| Formula | Space group | Case | Theory | Remark | Result |
|---|---|---|---|---|---|
| Hf at the coincidence interface between Cu(111) and bcc Ta(110) | - | substituting for Cu 3.2 Å from the interface plane, one solute atom per 0.78 nm², matched at 14:10 surface cells, rotated by 10.2°, Ta strained by 3.1% and -2.7% | r²SCAN | not checked against measurements; an idealized interface, with no sites tried inside the Ta | segregation energy ΔE_seg from a bulk Cu substitutional site (negative if bound) -0.36 eV |
| gaseous MoHCl3(PMe3)2 | - | - | PBE0-D3(BJ) | - | central-atom Mo charge from Bader charge analysis 1.54 e |
| SiH3OC(CH3)(CHC(CH3)(O)) adsorbed on Ru/Si-terminated CsCl-type RuSi(110) | - | - | rev-vdW-DF2 | a lower, chelated state may have been missed | longest C-C bond length in the adsorbate 1.52 Å; longest C–O bond in the adsorbed species 1.44 Å; adsorbate O–Si bond length 1.72 Å; longest Si–H bond in the adsorbed species 1.85 Å |
| SiC | P63mc | Na interstitial at the Si-core 30° basal Shockley partial dislocation, 4H polytype, Burgers vector 1/3⟨1-100⟩, line along ⟨11-20⟩, glide plane (0001), core structure: glide set, with its core atoms paired along the line, one defect per 12.3 Å of line | HSE06 on r2SCAN geometries | the same calculation in r2SCAN missed its lab check in Si | segregation energy to the dislocation with EF at VBM + 0.72 eV, sign chosen so that positive means attraction 2.61 eV; segregation energy to the dislocation with EF at VBM + 2.96 eV, sign chosen so that positive means attraction 2.66 eV |
| InGaZnO4 in a low-density amorphous state at 4.75 g/cm³ | - | O atom (neighbours Zn at 1.94 Å (which has 3 O), Zn at 2.06 Å (3 O), In at 2.20 Å (5 O), In at 2.21 Å (5 O); 2.78 Å from the defect) at an O vacancy (charge +2; the missing O was bonded to 1 In and 3 Zn; nearest metals In at 2.0 Å, Zn at 2.0 Å, Zn at 2.3 Å, Zn at 3.1 Å and Zn at 3.2 Å) | HSE06 on r2SCAN geometries | such values missed their lab check; a learned potential made the glass | C_Q(¹⁷O) 2.07 MHz; EFG tensor asymmetry 0.60 |
| dicobalt hexacarbonyl tert-butylacetylene adsorbed on hydroxylated α-Al2O3(0001), with 15.3 bridging OH per nm² | - | coverage 0.73 per nm², intact | HSE06-D3//r2SCAN+rVV10 | not checked against measurements | energy of adsorption, negative when adsorption is favorable -1.17 eV |
| an adlayer of SiH on Ir(211) | - | 1.09 nm² cell | rev-vdW-DF2 | - | average formation energy per adsorbed species at 0.9 per square nanometre, relative to SiH4 and H2 in the gas phase -2.87 eV; average formation energy per adsorbed species at 3.7 per square nanometre, relative to SiH4 and H2 in the gas phase -2.69 eV; average formation energy per adsorbed species at 5.5 per square nanometre, relative to SiH4 and H2 in the gas phase -2.42 eV; average formation energy per adsorbed species at 7.3 per square nanometre, relative to SiH4 and H2 in the gas phase -2.24 eV; average formation energy per adsorbed species at 9.1 per square nanometre, relative to SiH4 and H2 in the gas phase -2.07 eV; average formation energy per adsorbed species at 11.0 per square nanometre, relative to SiH4 and H2 in the gas phase -1.89 eV |
| the reaction TaF5* + Al* → TaF4* + AlF* on Al-terminated Al3Ta(110) | - | - | optB88-vdW//rev-vdW-DF2 | the same calculation in rev-vdW-DF2 missed its lab check | activation energy relative to the separately adsorbed reactants 0.65 eV |
| gas-phase reaction W(OiPr)6 → WH(OiPr)5 + Me2CO | - | - | transition-state theory on ωB97M-V//PBE0-D3(BJ) | not checked against measurements | log10 k_uni (s⁻¹) in the high-pressure limit at 200 °C -10.3; log10 k_uni (s⁻¹) in the high-pressure limit at 300 °C -6.0; log10 k_uni (s⁻¹) in the high-pressure limit at 400 °C -3.0 |
| aqueous oxidation of the Si-Si bond of Si(OH)F-Si on an edge of a ten-atom cage cut from silicon and capped with H, as on a (100) face (a cluster model of silicon) by peracetic acid | - | 3 further explicit waters, etchant at 1 mol/L, multistep oxidation | ωB97M-V/SMD//B3LYP-D4 | this method missed its lab check | electronic energy ΔE of the prereaction complex referenced to the free reactants -45.4 kJ/mol; ΔEel(separated reactants → TS1, Si–O formation + H transfer) -18.3 kJ/mol; electronic energy of the intermediate (IM, adduct) relative to the separated-reactant asymptote -31.5 kJ/mol; electronic energy of the second transition state relative to the separated reactants (Si-O forms, Si-Si breaks, O-O breaks and H transfer) 7.1 kJ/mol; electronic energy of the post-reaction complex with respect to the separated reactants -569.4 kJ/mol |
| single gas-phase pair of neutral Mg and La atoms | - | lowest electronic state found, spin-unrestricted | scalar-relativistic r2SCAN | - | ⟨S²⟩ at 0.6 Å 3.76; ⟨S²⟩ at 0.7 Å 8.76; ⟨S²⟩ at 0.8 Å 8.76; ⟨S²⟩ at 0.9 Å 8.76; ⟨S²⟩ at 1 Å 8.76; ⟨S²⟩ at 1.1 Å 8.75 |
| a-In–Ga–Zn–O with cation ratio In:Ga:Zn = 4:2:3 | - | Zn atom (bonded to 4 O; 3.03 Å from the defect) at an O vacancy holding one H (charge +1; as H on metal; the missing O was bonded to 1 In, 1 Ga and 1 Zn; nearest metals Ga at 1.9 Å, Zn at 2.3 Å, In at 2.6 Å, Zn at 3.0 Å and In at 3.5 Å) | LAK on r2SCAN geometries | such values missed their lab check; a learned potential made the glass | electric quadrupole interaction constant C_Q(⁶⁷Zn) 52.3 MHz |
| pristine RuAl(110) | - | C atom (bonded to 2 H, C and Ru; one of 2 alike) of intact adsorbed tricarbonyl(2,3-dimethylbutadiene)ruthenium, coverage 1.00 per nm² | r2SCAN on r2SCAN+rVV10 geometries | at best metastable, as a reacted form is lower | atoms-in-molecules (AIM) charge on C in the ground state -0.11 e; QTAIM charge of C in the presence of the core hole, including the hole's charge -1.17 e; adsorbate's uptake of Bader electrons in response to core ionisation (overstates the charge transfer) 0.87 |
| gas-phase dissociative ionization e⁻ + ZrF2(NMe2)2 → ZrF2(NMe2) + NMe2⁺ + 2 e⁻ | - | - | B2GP-PLYP-D3(BJ)//ωB97X-D3(BJ) | not checked against measurements; a ground state's spin is unsure; the ion is taken intact, though it has a lower isomer | 0 K thermochemical limit for the reaction 12.65 eV |
| zincblende Si0.5Ge0.5 | - | F at an interstitial site, an ordered alloy, charge 0, spin 1/2, about Cs symmetry, nucleus: Si with 4 Ge at 2.38 to 2.40 Å, 5.51 Å from the atom with the most spin | r2SCAN on HSE06 geometries | this charge is never the stable one | spin density integrated over the atom's Voronoi cell 0.026 electrons |
| ionization of [ZrCl3(OH)(H2O)2] in water to its conjugate base [ZrCl3(OH)2(H2O)]⁻ and H⁺ | - | - | ωB97M-V/C-PCM//B3LYP-D4 with no outer waters and a literature proton hydration energy | the same calculation in ωB97M-V/SMD missed its lab check | pKa (25 °C) -2.9 |
| a-In–Ga–Zn–O with cation ratio In:Ga:Zn = 1:2:1 | - | O atom (bonded to 1 In and 2 Ga; 3.21 Å from the defect) at interstitial H (charge -1; as a hydroxyl; nearest metals Ga at 2.3 Å, In at 2.4 Å, Ga at 2.6 Å, Zn at 2.6 Å and In at 2.6 Å) | r²SCAN | not checked against measurements; a learned potential made the glass; metals trap two of the electrons, and in HSE06 such forms are almost never as stable as charge +1; includes a lasting rearrangement of the glass; without the cell's charged background, about 0.2 eV higher per unit of positive charge; with the core hole its sign may differ | O 1s binding energy shift in the initial-state approximation, relative to the O mean in the pristine film 0.40 eV; O 1s binding energy shift without final-state effects, relative to the same atom in the absence of the defect -0.16 eV |
| encounter complex in the gas-phase silyl-transfer reaction between AlH(CH3)2 and Si2Cl6 yielding AlH(SiCl3)(CH3) and SiCl3CH3 | - | singlet | ωB97X-D3(BJ) | - | entropy change from the isolated reactants at 298 K and 1 bar -165.6 J/(mol K); Al–Cl bond length (additional bond between the reactants) 2.51 Å; MBO(Al–Cl) for the additional bond between reactants 1 and 2 0.33; overall charge on the first reactant's atoms by Hirshfeld (stockholder) partitioning -0.13 e |
| the reaction MoCp(CO)2(NO)(g) + 6 O2(g) → Mo(s) + 7 CO2(g) + 5/2 H2(g) + NO(g) | - | - | rev-vdW-DF2 | this method missed its lab check, putting depositions too far uphill | ZPE-uncorrected reaction energy (electronic energies only) -22.78 eV; ΔG at 200 °C with each gas at 1 bar -24.91 eV; ΔG at 300 °C with each gas at 1 bar -25.29 eV; ΔG at 400 °C with each gas at 1 bar -25.68 eV |
| complexation equilibrium [Cu(H2O)6]²⁺ + C4H4O4²⁻ ⇌ [Cu(C4H4O4)(H2O)5] + H2O in water | - | ligand, in any protonation state: succinate | r2SCAN-D4/SMD//B3LYP-D4 with 12 explicit outer waters | the same calculation in ωB97M-V/SMD missed its lab check; the method's mean absolute error on like measurements is 1.9 log units | log10 of the stability constant at 25 °C 7.5 |
| a-In–Ga–Zn–O with cation ratio In:Ga:Zn = 1:3:6 | - | O atom (bonded to 2 Ga and 2 Zn; 3.00 Å from the defect) at an O vacancy holding one H (charge +1; as H on metal; the missing O was bonded to 1 In and 2 Zn; nearest metals Zn at 1.9 Å, In at 2.1 Å, Zn at 2.4 Å, Zn at 3.0 Å and Zn at 3.0 Å) | r²SCAN | not checked against measurements; a learned potential made the glass; without the cell's charged background, about 0.2 eV higher per unit of positive charge; with the core hole its sign may differ | O 1s binding energy shift in the initial-state approximation, relative to the O mean in the pristine film 0.67 eV; O 1s binding energy shift without final-state effects, relative to the same atom in the absence of the defect 0.14 eV |
| Si (Fd-3m) with Ga on 0.781% of the Si sites (3.9×10²⁰ cm⁻³) | - | periodic array of neutral dopants, at the undoped r2SCAN lattice, no spin-orbit coupling | TASK on r2SCAN geometries | not checked against measurements | host-core-aligned shift of the valence band maximum (VBM) with doping 0.090 eV; spectral weight retained by the valence band edge 94 %; Ga contribution to the valence band maximum 3.9 %; ΔEC on doping (host-core aligned) 0.032 eV; spectral weight PKm(k) of the conduction band edge state 99 %; projection of the CBM state onto Ga 0.6 % |
| a free-standing (100) film of 9 cation layers cut from anatase (I41/amd) TiO2 | - | bare | PBEsol on r2SCAN+rVV10 geometries | not checked against measurements; these methods wrongly put other TiO2 phases below rutile | energy relative to bulk rutile (P42/mnm) 114.9 meV per cation; ΔE_bulk of the parent crystal vs. rutile (P42/mnm) -63.4 meV per cation |
| the gas-phase reaction Ta(iPr)Cl4 → TaHCl4 + propene | - | - | transition-state theory on ωB97M-V//PBE0-D3(BJ) | not checked against measurements; the saddle lies below the separated products | log10 k_uni (s⁻¹) in the high-pressure limit at 200 °C 1.7; log10 k_uni (s⁻¹) in the high-pressure limit at 300 °C 3.6; log10 k_uni (s⁻¹) in the high-pressure limit at 400 °C 5.0 |